DFT results

Crystal	System	Theory	Remark	⁶⁹Ga isotropic hyperfine coupling [MHz]	b(⁶⁹Ga) (axial hf term, A∥ = a + 2b) [MHz]
zinc blende gallium(III) phosphide	defect pair of a Mg dopant on a Ga site and an interstitial H atom (Mg_Ga–Hᵢ), charge -1, spin 1/2, about Cs symmetry, nucleus: Ga with 4 P at 2.35 to 2.36 Å, 3.87 Å from the atom with the most spin	PBEsol on HSE06 geometries	this charge is never the stable one; the isotropic part lacks core polarization	132	4.58